Computed values

Compound, Space group, System, experiment, Functional, Remark, Result
NaAu3HfTe4, P-43m, +2.4% biaxial strain in the (001) plane, -, TPSS, -, orientationally averaged effective hole mass (harmonic average) 0.350 m₀
AgCu2VSe4, "P-42m, tetragonal", -, -, PBEsol, -, lowest q = 0 optical phonon frequency ν_opt (minus sign if imaginary) 58.80 cm^-1
ordered TiW0.5Mo0.5Co4, "P3m1, trigonal", -, -, r²SCAN, doubtful, transverse acoustic velocity v_T in polycrystalline form 2.877 km s⁻¹; elastic Debye temperature θ_D 415.8 K
TaTiCo6, "I4mm, tetragonal", -, -, r²SCAN, doubtful, formation enthalpy -0.1 eV/atom
CuAg4Zn4, "I4/mmm, tetragonal", same cell size and shape as AuAg4Zn4, -, LDA, -, "near-Fermi-level density of states (DOS, window half-width ≈ 0.2 eV) 0.304 states/eV per atom"
Pt7Ge3Si, P-6m2, -, -, HSE06, -, calculated bandgap 0.0 eV
GaBr2, Cm, -, -, vdW-DF-cx, -, volume 33 Å³/atom
Sc3Ga2Al3P8, Cmm2, -0.8% biaxial strain in the (001) plane, -, r²SCAN, -, lattice parameter a 7.850 Å; lattice parameter b 7.854 Å; c-axis length 11.58 Å; ρ 2.805 g/cc; average nearest-neighbor distance 2.407 Å; d_min(Al–first shell) 2.368 Å
ordered BiSb2O4Br0.5Cl0.5, "I4/mmm, tetragonal", -, -, LDA, doubtful: it includes the strain energy of another functional's geometry, formation enthalpy -1.5 eV/atom
MnPd, "P4/mmm, tetragonal", -, "MnPd (CuAuI type, P4/mmm): ordered moment = 4.4 μB (for Mn, 298 K, neutron diffraction)", rVV10, not the ground state; doubtful: it relaxed to a cell whose proportions differ from the given one's by over 8%, "near-Fermi-level density of states (DOS, window half-width ≈ 0.2 eV) 0.568 states/eV per atom; average Fermi velocity 5.414 10⁵ m/s; spin polarization near E_F -47.10 %; largest local spin magnetic moment μ_spin 4.013 μ_B"
InAsO4, "C2221, orthorhombic", -, -, r²SCAN, -, conduction-band effective mass 0.38 m₀
C6H4ClNO, "P21, monoclinic", "ε_biax = +2% in the (100) plane, all other strains zero", -, r²SCAN+D3(BJ), -, average nearest-neighbor distance 1.201 Å; d_min(N–first shell) 1.220 Å; largest N–ligand distance in the first coordination shell 1.220 Å
Nb2SnReSe8, "Cm, monoclinic", uniaxial [010] strain of +0.75%, -, r²SCAN+rVV10, -, largest Se–ligand distance in the first coordination shell 2.734 Å; average Poisson strain -0.234 %
Cu4In2Sn, "R-3m, rhombohedral", -, -, rSCAN, -, "near-Fermi-level density of states (DOS, window half-width ≈ 0.2 eV) 0.302 states/eV per atom"
Co2Ni3Pt3Al4, "Pm, monoclinic", under an applied pressure of 15 GPa, -, PBEsol, -, magnetization M 0.1 μB per atom
Cr5Al, "C2/m, monoclinic", -, -, PBEsol, without LO-TO splitting, highest-frequency Γ mode without LO–TO splitting 414 cm^-1